DFT results

* a-GaZnO (Ga:Zn = 1:2), O atom (bonded to 1 Ga and 3 Zn at 1.89 to 2.09 Å), quenched sample no. 7, free of defects: r2SCAN (remark: such values missed their lab check; a learned potential made the glass) ¹⁷O quadrupole coupling constant (C_Q) -2.08 MHz, quadrupolar asymmetry parameter η_Q 0.83
* non-crystalline In–Ga–Zn oxide with [In]:[Ga]:[Zn] = 2:1:1, O atom (bonded to 2 In, 1 Ga and 1 Zn; 2.83 Å from the defect) at an O vacancy (charge 0; the missing O was bonded to 1 In, 2 Ga and 1 Zn; nearest metals Ga at 1.6 Å, Ga at 1.6 Å, In at 2.2 Å, Zn at 2.4 Å and In at 3.7 Å): r2SCAN (remark: such values missed their lab check; a learned potential made the glass) ¹⁷O quadrupole coupling constant (C_Q) 2.14 MHz, quadrupolar asymmetry parameter η_Q 0.71
* a-GaZnO (Ga:Zn = 2:1), O atom (bonded to 1 Ga and 2 Zn; 2.57 Å from the defect) at an O vacancy holding two H (charge 0; as two H on metals; the missing O was bonded to 2 Ga and 1 Zn; nearest metals Ga at 1.7 Å, Zn at 1.8 Å, Ga at 2.1 Å, Ga at 3.0 Å and Ga at 3.3 Å): r2SCAN (remark: such values missed their lab check; a learned potential made the glass) ¹⁷O quadrupole coupling constant (C_Q) -4.50 MHz, quadrupolar asymmetry parameter η_Q 0.86
* amorphous In₂O₃, O atom (bonded to 4 In; 3.95 Å from the defect) at an O vacancy holding two H (charge +2; as one H on metal and a hydroxyl; the missing O was bonded to 4 In; nearest metals In at 2.1 Å, In at 2.1 Å, In at 2.4 Å, In at 2.6 Å and In at 3.5 Å): HSE06 on r2SCAN geometries (remark: such values missed their lab check; a learned potential made the glass) ¹⁷O quadrupole coupling constant (C_Q) 2.72 MHz
* non-crystalline In–Ga–Zn oxide with [In]:[Ga]:[Zn] = 4:1:1, O atom (bonded to 2 In and 1 Ga at 1.89 to 2.10 Å), quenched sample no. 6, free of defects: r2SCAN (remark: such values missed their lab check; a learned potential made the glass) ¹⁷O quadrupole coupling constant (C_Q) 2.42 MHz, quadrupolar asymmetry parameter η_Q 0.60
* non-crystalline In–Ga–Zn oxide with [In]:[Ga]:[Zn] = 3:2:1, O atom (bonded to 2 In and 2 Ga; 2.71 Å from the defect) at interstitial H (charge +1; as a hydroxyl; nearest metals In at 2.4 Å, In at 2.6 Å, Ga at 3.0 Å, In at 3.1 Å and In at 3.3 Å): LAK on r2SCAN geometries (remark: such values missed their lab check; a learned potential made the glass) ¹⁷O quadrupole coupling constant (C_Q) 3.56 MHz
* amorphous In-Ga-Zn oxide (In:Ga:Zn = 2:1:3), O atom (bonded to 1 In, 1 Ga and 2 Zn; 3.01 Å from the defect) at interstitial H (charge +1; as a hydroxyl; nearest metals In at 2.4 Å, Zn at 2.4 Å, Zn at 2.5 Å, Zn at 2.6 Å and Zn at 2.7 Å): LAK on r2SCAN geometries (remark: such values missed their lab check; a learned potential made the glass) ¹⁷O quadrupole coupling constant (C_Q) 2.19 MHz
* amorphous InGaZnO₄, O atom (bonded to 2 Ga and 1 Zn; 2.49 Å from the defect) at an O vacancy with one H 2.4 Å away (charge -1; as H on metal; the missing O was bonded to 3 In and 1 Ga; the metals nearest to the vacant site are Ga at 1.4 Å, In at 1.9 Å, In at 2.1 Å, In at 2.5 Å and Ga at 3.4 Å): HSE06 on r2SCAN geometries (remark: such values missed their lab check; a learned potential made the glass; it may ionize in a larger cell; metals trap two of the electrons, and in HSE06 such forms are almost never as stable as charge +1) ¹⁷O quadrupole coupling constant (C_Q) 5.72 MHz
* amorphous In-Ga-Zn oxide (In:Ga:Zn = 1:4:1), O atom (bonded to 2 Ga and 1 Zn; 2.81 Å from the defect) at interstitial H (charge +1; as a hydroxyl; nearest metals Ga at 2.3 Å, Ga at 2.4 Å, Ga at 2.7 Å, Ga at 3.0 Å and Ga at 3.0 Å): HSE06 on r2SCAN geometries (remark: such values missed their lab check; a learned potential made the glass) ¹⁷O quadrupole coupling constant (C_Q) 4.00 MHz
* a-InGaO (In:Ga = 2:1), O atom (neighbours In at 2.14 Å (which has 5 O), In at 2.20 Å (5 O), In at 2.25 Å (4 O), In at 2.40 Å (6 O); 2.35 Å from the defect) at an O vacancy holding one H (charge -1; as H on metal; the missing O was bonded to 2 In and 1 Ga; nearest metals Ga at 1.5 Å, In at 2.0 Å, In at 2.6 Å, In at 3.2 Å and Ga at 3.2 Å): r2SCAN (remark: such values missed their lab check; a learned potential made the glass; it may ionize in a larger cell; metals trap two of the electrons, and in HSE06 such forms are almost never as stable as charge +1) ¹⁷O quadrupole coupling constant (C_Q) -2.40 MHz, quadrupolar asymmetry parameter η_Q 0.81
* a-GaZnO (Ga:Zn = 1:1), O atom (bonded to 3 Ga; to 2 Ga and 1 Zn without the defect; 3.12 Å from the defect) at interstitial H (charge -1; as H on metal; nearest metals Ga at 1.5 Å, Zn at 2.8 Å, Zn at 2.9 Å, Ga at 3.1 Å and Ga at 3.2 Å): LAK on r2SCAN geometries (remark: such values missed their lab check; a learned potential made the glass; usually not the lowest form at this charge) ¹⁷O quadrupole coupling constant (C_Q) -5.08 MHz
* amorphous In-Ga oxide (In:Ga = 1:5), O atom (bonded to 3 Ga; 3.56 Å from the defect) at an O vacancy holding two H (charge +2; as one H on metal and a hydroxyl; the missing O was bonded to 1 In and 2 Ga; nearest metals Ga at 1.8 Å, Ga at 1.9 Å, In at 2.5 Å, Ga at 3.2 Å and Ga at 3.6 Å): r2SCAN (remark: such values missed their lab check; a learned potential made the glass) ¹⁷O quadrupole coupling constant (C_Q) 5.48 MHz, quadrupolar asymmetry parameter η_Q 0.46
* a-InZnO (In:Zn = 1:1), O atom (bonded to 1 In and 3 Zn; 3.65 Å from the defect) at interstitial H (charge -1; as H on metal; nearest metals Zn at 1.7 Å, Zn at 1.7 Å, Zn at 2.1 Å, In at 3.4 Å and Zn at 3.5 Å): LAK on r2SCAN geometries (remark: such values missed their lab check; a learned potential made the glass; usually not the lowest form at this charge; includes a lasting rearrangement of the glass) ¹⁷O quadrupole coupling constant (C_Q) 1.55 MHz
* non-crystalline In–Ga–Zn oxide with [In]:[Ga]:[Zn] = 2:3:1, O atom (bonded to 1 In, 1 Ga and 1 Zn; 3.05 Å from the defect) at an O vacancy with one H 6.0 Å away (charge -1; as H on metal; the missing O was bonded to 1 In and 2 Ga; the metals nearest to the vacant site are In at 2.0 Å, Zn at 2.3 Å, Ga at 2.5 Å, Ga at 3.0 Å and In at 3.1 Å): HSE06 on r2SCAN geometries (remark: such values missed their lab check; a learned potential made the glass; it may ionize in a larger cell; metals trap two of the electrons, and in HSE06 such forms are almost never as stable as charge +1) ¹⁷O quadrupole coupling constant (C_Q) 4.43 MHz
* amorphous Ga-Zn oxide (Ga:Zn = 1:5), O atom (bonded to 1 Ga and 2 Zn; 3.69 Å from the defect) at interstitial H (charge +1; as a hydroxyl; nearest metals Zn at 2.4 Å, Zn at 2.5 Å, Zn at 2.6 Å, Zn at 2.6 Å and Ga at 2.8 Å): LAK on r2SCAN geometries (remark: such values missed their lab check; a learned potential made the glass) ¹⁷O quadrupole coupling constant (C_Q) 4.55 MHz
* a-InGaO (In:Ga = 1:2), O atom (bonded to 1 In and 2 Ga; 2.56 Å from the defect) at interstitial H (charge -1; as a hydroxyl; nearest metals Ga at 2.4 Å, Ga at 2.6 Å, In at 2.7 Å, Ga at 2.9 Å and In at 2.9 Å): LAK on r2SCAN geometries (remark: such values missed their lab check; a learned potential made the glass; metals trap two of the electrons, and in HSE06 such forms are almost never as stable as charge +1; includes a lasting rearrangement of the glass) ¹⁷O quadrupole coupling constant (C_Q) 5.34 MHz
* amorphous In-Zn oxide (In:Zn = 1:5), O atom (bonded to 1 In and 3 Zn; 3.47 Å from the defect) at two interstitial H from a split H2 (charge 0; as one H on metal and a hydroxyl; the metals nearest to either H are Zn at 1.7 Å, Zn at 1.7 Å, Zn at 2.3 Å, Zn at 2.4 Å and Zn at 2.6 Å): LAK on r2SCAN geometries (remark: such values missed their lab check; a learned potential made the glass) ¹⁷O quadrupole coupling constant (C_Q) -2.62 MHz
* a-InZnO (In:Zn = 1:3), O atom (bonded to 5 Zn; to 4 Zn without the defect; 3.17 Å from the defect) at interstitial H (charge -1; as H on metal; nearest metals Zn at 1.6 Å, Zn at 2.4 Å, Zn at 2.4 Å, Zn at 2.7 Å and Zn at 3.2 Å): LAK on r2SCAN geometries (remark: such values missed their lab check; a learned potential made the glass; usually not the lowest form at this charge; includes a lasting rearrangement of the glass) ¹⁷O quadrupole coupling constant (C_Q) 2.45 MHz
* non-crystalline In–Ga–Zn oxide with [In]:[Ga]:[Zn] = 3:1:1, O atom (bonded to 3 In and 1 Zn; 3.55 Å from the defect) at interstitial H (charge +1; as a hydroxyl; nearest metals Ga at 2.4 Å, Zn at 2.4 Å, Zn at 2.7 Å, In at 3.0 Å and In at 3.2 Å): HSE06 on r2SCAN geometries (remark: such values missed their lab check; a learned potential made the glass) ¹⁷O quadrupole coupling constant (C_Q) 3.24 MHz
* a-InGaO (In:Ga = 1:1), O atom (bonded to 2 In and 2 Ga; 3.36 Å from the defect) at an O vacancy (charge 0; the missing O was bonded to 3 In and 1 Ga; nearest metals In at 1.7 Å, In at 2.0 Å, In at 2.4 Å, Ga at 2.4 Å and Ga at 3.4 Å): r2SCAN (remark: such values missed their lab check; a learned potential made the glass) ¹⁷O quadrupole coupling constant (C_Q) -2.11 MHz, quadrupolar asymmetry parameter η_Q 0.82
* a-InGaO (In:Ga = 3:1), O atom (bonded to 3 In and 1 Ga at 1.82 to 2.35 Å), quenched sample no. 5, free of defects: HSE06 on r2SCAN geometries (remark: such values missed their lab check; a learned potential made the glass) ¹⁷O quadrupole coupling constant (C_Q) -3.04 MHz
* a-GaZnO (Ga:Zn = 5:1), O atom (bonded to 3 Ga; 3.92 Å from the defect) at an O vacancy (charge +2; the missing O was bonded to 3 Ga; nearest metals Ga at 1.9 Å, Ga at 2.6 Å, Ga at 2.8 Å, Ga at 3.0 Å and Ga at 3.0 Å): r2SCAN (remark: such values missed their lab check; a learned potential made the glass; includes a lasting rearrangement of the glass) ¹⁷O quadrupole coupling constant (C_Q) 5.05 MHz, quadrupolar asymmetry parameter η_Q 0.67
* non-crystalline In–Ga–Zn oxide with [In]:[Ga]:[Zn] = 1:3:2, O atom (bonded to 2 Ga and 1 Zn; 2.78 Å from the defect) at an O vacancy with one H 3.6 Å away (charge -1; as H on metal; the missing O was bonded to 1 Ga and 3 Zn; the metals nearest to the vacant site are Zn at 1.2 Å, Ga at 1.6 Å, Zn at 2.4 Å, Ga at 3.0 Å and Ga at 3.5 Å): HSE06 on r2SCAN geometries (remark: such values missed their lab check; a learned potential made the glass; metals trap two of the electrons, and in HSE06 such forms are almost never as stable as charge +1) ¹⁷O quadrupole coupling constant (C_Q) 5.21 MHz
* amorphous In-Ga-Zn oxide (In:Ga:Zn = 1:3:6), O atom (bonded to 1 Ga and 2 Zn; 3.58 Å from the defect) at an O vacancy (charge +2; the missing O was bonded to 2 Ga and 1 Zn; nearest metals Ga at 1.6 Å, Ga at 2.0 Å, Zn at 2.4 Å, Ga at 3.3 Å and Zn at 3.3 Å): LAK on r2SCAN geometries (remark: such values missed their lab check; a learned potential made the glass; includes a lasting rearrangement of the glass) ¹⁷O quadrupole coupling constant (C_Q) 3.36 MHz